DFT results

At the SevenNet-0 (machine-learned potential) level, Sr2AuGa3 (space group P-6m2) shows an elastic constant C44 of 9.42 GPa, a Poisson's ratio (Hill average) of 0.365, a longitudinal speed of sound in a polycrystal of 2.663 km/s, a transverse speed of sound in a polycrystal of 1.227 km/s and an elastic Debye temperature of 138.1 K. At the LAK level, tetragonal Al2 Cr1 Zn1 (space group I-4m2) (remark: doubtful: a missing or small moment may come from starting with too little spin, or none) shows an energy of formation of 0.02 eV/atom. According to PBEsol, TiGe3 (space group I4/mmm) (remark: without LO-TO splitting) has a top optical phonon of 216 cm-1. According to HSE06, TaV3C4 (space group Pm-3m) has a volume of 9.4 Å³/atom. At the HSE06 level, monoclinic Ag1 Cs1 K1 Sb1 (space group P2<sub>1</sub>/m) (biaxially strained by -3.6% in the (001) plane) shows a volume of 37.8 Å³/atom. At the HSE03+SOC level, AgZn3 (space group I4/mmm) shows a volume of 15.4 Å³/atom. At the r²SCAN level, w-BN (space group P63mc) (+2.4% uniaxial strain along [11-20]) shows a mean transverse strain of -0.220 %. According to PET-OMAD-S (machine-learned potential), TaPt (space group Cmcm) (-1.5% biaxial strain in the (010) plane) has a volume of 16.0 Å³/atom. According to r2SCANh, triclinic Cd1 Mg5 S2 Se2 Te2 (space group P1) has a volume of 27.4 Å³/atom. At the v2-sregTM level, monoclinic C3 Si3 Sn2 (space group Pm) (biaxially strained by +0.5% in the (100) plane) shows a density of states within about 0.2 eV of the Fermi level of 0.185 states/eV per atom. At the SevenNet-l3i5 (machine-learned potential) level, rhombohedral Mg3 Ti2 (space group R-3m) shows a bulk modulus of 55 GPa. According to PET-OMat-S (machine-learned potential), rhombohedral Bi1 Br6 Li2 Rb1 (space group R-3) has an energy of formation of -1.42 eV/atom. At the PBEsol level, PtAu2 (space group P-3m1) shows a phonon-limited resistivity at 300 K of 3.4 μΩ cm. At the PBEsol+DMFT level, orthorhombic Co3 Fe3 Si3 Ta1 Ti2 (space group Imm2) shows a largest lasting moment of a d shell in the paramagnet of 0.593 μB, a largest instantaneous moment of a d shell of 1.722 μB and a mass enhancement of the quasiparticles of 1.942. According to GAM, rhombohedral V<sub>2</sub>S<sub>3</sub> (vanadium sesquisulfide) (space group R-3c) (at 6 GPa) has a density of states within about 0.2 eV of the Fermi level of 0.735 states/eV per atom. At the HISS level, BaSnN2 (space group P4/nmm) shows a calculated smallest direct gap of 1.548 eV. According to HSEsol, D03 Mg<sub>3</sub>Y (remark: doubtful: the k-mesh, or the interpolation on it, may be too coarse) has a density of states within about 0.2 eV of the Fermi level of 0.372 states/eV per atom and a mean Fermi velocity of 7.845 10⁵ m/s. According to HSE06, tetragonal Sb1 Y1 Zn6 (space group P4/mmm) has a volume of 19.5 Å³/atom. According to PBEsol, SrAgO2 (space group C2/m) (+2.4% uniaxial strain along [001], other dimensions held) (remark: without LO-TO splitting) has a top optical phonon of 515 cm-1. According to PBEsol, rhombohedral Li4 Ra1 Sb2 (space group R-3m) (biaxially strained by -0.5% in the (0001) plane) has an energy relative to the unstrained cell of 0.303 meV/atom and a mean in-plane stress, positive in tension of -0.400 GPa. At the PBEsol level, orthorhombic Ba4 H4 Se1 Te1 (space group Cmmm) shows a transverse speed of sound in a polycrystal of 1.835 km/s and an elastic Debye temperature of 209.9 K. According to r²SCAN, trigonal Pb2 S2 Sn1 Te1 (space group P-3m1) (at 4 GPa) has a change in volume of -6.530 %. At the r²SCAN level, monoclinic Bi1 F8 Na5 (space group C2/m) (keeping the Ag<sub>5</sub>BiF<sub>8</sub> lattice) (remark: without LO-TO splitting) shows a top optical phonon of 423 cm-1. At the PET-MAD-S 1.6+D3(BJ) (machine-learned potential) level, rhombohedral Cd2 Mg3 S1 Te4 (space group R3m) shows an energy of formation of -0.89 eV/atom. According to r2SCAN+SOC, Sc2Cu3Zn (space group P-3m1) has an energy of formation of -0.25 eV/atom. At the r²SCAN level, orthorhombic Au3 La2 Si1 (space group Pmm2) shows an energy of formation of -0.89 eV/atom. According to HSE06, monoclinic Ca1 Cd2 Li2 Te4 (space group C2/m) has a mean electron mass of 0.22 m_e. According to r2SCAN+SOC, orthorhombic Au4 In1 Sc1 (space group Cmmm) has an energy of formation of -0.55 eV/atom. At the LDA level, orthorhombic Ge1 Mo1 Si1 (space group Cmmm) shows a volume of 13.8 Å³/atom. At the PBEsol level, rhombohedral Bi2 Cd1 K2 Rb2 (space group R-3m) shows a hole mass (harmonic mean over directions) of 1.180 m_e, a shear modulus (Hill average) of 5.04 GPa, a Young's modulus (Hill average) of 13.13 GPa, an elastic constant C11 of 20.47 GPa and an elastic constant C12 of 6.76 GPa. According to WC, SnGe7 (space group R3) (remark: doubtful: it includes the strain energy of another functional's geometry) has an energy of formation of 0.12 eV/atom. At the PBEsol level, TaW2N3 (space group R32) (on the lattice of TaNb2N3) shows a mean distance to the nearest neighbour of 2.214 Å and a mean distance from the W site to its 6 nearest neighbours of 2.216 Å.